DFT results

Crystal	System	Functional	Remark	¹⁷O quadrupole coupling constant (C_Q) [MHz]	Asymmetry η_Q of the quadrupole coupling tensor
amorphous InGaZnO4 (cooled at 270 K/ps)	O atom (bonded to 1 Ga and 3 Zn; 3.56 Å from the defect) at interstitial H (charge +1; as a hydroxyl; nearest metals In at 2.7 Å, Zn at 2.8 Å, In at 2.8 Å, In at 3.1 Å and In at 3.1 Å)	DFT-r2SCAN	such values missed their lab check; a learned potential made the glass; includes a lasting rearrangement of the glass; the sign means little, as η is near 1	2.26	0.91